Simulation summary

* Cr2Ir2CoNi (No. 2), 2 + 2 superlattice: MACE-MPA-0 (machine-learned potential) G_VRH 125.0 GPa, isotropic Young's modulus in the Voigt–Reuss–Hill (VRH) scheme 320.8 GPa, Poisson's ratio (Hill) 0.283, polycrystalline longitudinal sound velocity 5.481 km/s, vt (polycrystal) 3.013 km/s, Debye temperature (elastic) 434.6 K
* Mn2Co4AlGe (P4/nmm), 2 + 2 superlattice: PET-OMat-S (machine-learned potential) G_VRH 102.3 GPa, isotropic Young's modulus in the Voigt–Reuss–Hill (VRH) scheme 264.4 GPa, Poisson's ratio (Hill) 0.292, polycrystalline longitudinal sound velocity 6.630 km/s, vt (polycrystal) 3.590 km/s, Debye temperature (elastic) 526.2 K
* LaYIr2Zn (No. 59), 2 + 2 superlattice: SevenNet-0 (machine-learned potential) G_VRH 21.01 GPa, isotropic Young's modulus in the Voigt–Reuss–Hill (VRH) scheme 59.12 GPa, Poisson's ratio (Hill) 0.407, polycrystalline longitudinal sound velocity 3.571 km/s, vt (polycrystal) 1.416 km/s, Debye temperature (elastic) 171.9 K
* ordered CaCoSn0.5Si0.5 (No. 11), 2 + 2 superlattice: MACE-MPA-0 (machine-learned potential) G_VRH 29.87 GPa, isotropic Young's modulus in the Voigt–Reuss–Hill (VRH) scheme 75.88 GPa, Poisson's ratio (Hill) 0.270, polycrystalline longitudinal sound velocity 4.489 km/s, vt (polycrystal) 2.518 km/s, Debye temperature (elastic) 306.1 K